First-principles data

Ba₆O₈Zr (Fm3̄m), element: O by r²SCAN, with a core hole → mean EB(O 1s) with the core hole included 527.30 eV, range of O 1s core-level binding energies across sites 0.04 eV